Calculated properties

zircon (ZrSiO4), N_O-V_O associate, charge +2, spin 1/2, about Cs symmetry, nucleus: O with 1 Si at 1.63 Å and 2 Zr at 2.15 to 2.21 Å, 2.97 Å from the atom with the most spin, mean of 2 alike / r2SCAN on HSE06 geometries / Voronoi spin population of the atom 0.006 electrons